Calculations on Mo₂W (P3̄m1) with EAM (force field) yield a mean atomic volume of 15.8 Å3/atom.

Calculations on Ti2PdZn (P4/mmm) (-1% biaxial strain in the (001) plane) with PBEsol (remark: without LO-TO splitting) yield a maximum zone-center phonon frequency (no LO-TO splitting) of 252 cm^-1.

Calculations on W₃Ta₂CN₄ (Amm2) (+1% [001] uniaxial strain) with PBEsol yield a density of states within about 0.2 eV of the Fermi energy of 0.329 states/eV per atom, an energy difference ΔE with respect to the unstrained lattice of 1.905 meV/atom and a uniaxial normal stress (compression negative) of 5.928 GPa.

With LDA, we obtain for AlO (F-43m) a density of states within about 0.4 eV of the Fermi energy of 0.376 states/eV per atom.

With PBE, we obtain for Nb₂AlScO₈ (Cm) (keeping the LuAlNb₂O₈ lattice) (remark: doubtful) a harmonic average of the effective mass of holes over crystal directions of 5.185 m0.

Calculations on GaSc₂Y₂N₅ (R3m) with PBEsol yield a cell parameter a of 3.262 Å, a lattice parameter c of 39.22 Å, a density of 5.615 g/cm³, a mean nearest-neighbour (NN) spacing of 2.267 Å, a shortest N–X distance (X in the first shell) of 2.201 Å and a first-shell N bond distance (max.) of 2.377 Å.

Calculations on ordered ZnS₀.₅Se₀.₅ (Cm) with PBEsol yield an electron effective mass m* of 0.13 m0.

With PBEsol, we obtain for In₂Sc₂YN₅ (R3m) a harmonic average of the effective mass of holes over crystal directions of 0.421 m0.

With r2SCAN, we obtain for Ni₃Ru₃Sc₂C₂ (P4̄m2) (-2% isotropic strain within the (001) plane) a density of states within about 0.2 eV of the Fermi energy of 0.596 states/eV per atom, an energy difference ΔE with respect to the unstrained lattice of 12.62 meV/atom and an average in-plane stress (σ_xx + σ_yy)/2 (tensile > 0) of -8.357 GPa.

Calculations on NbTiGe₂Si₂ (C2) with PBE yield a density of states within about 0.2 eV of the Fermi energy of 0.280 states/eV per atom.

Calculations on wurtzite ZnS (P63mc) (started as wurtzite) with PBE yield a density of 4.005 g/cm³, a mean nearest-neighbour (NN) spacing of 2.357 Å, a cell parameter a of 3.846 Å, a lattice parameter c of 6.307 Å and a minimum Zn–neighbor distance d_min of 2.357 Å. Experimentally, it has a density of 4.09 g/cm³ (wurtzite 2H, X-ray density) and a = 3.82, c = 6.26 Å (wurtzite, 300 K).

With PBEsol, we obtain for TaSbO₅ (Pmma) a density of 6.579 g/cm³, a mean nearest-neighbour (NN) spacing of 1.939 Å, a cell parameter a of 3.896 Å, a b-axis length of 3.841 Å, a lattice parameter c of 12.91 Å and an average Sb-site bond length (6 nearest neighbors) of 1.985 Å.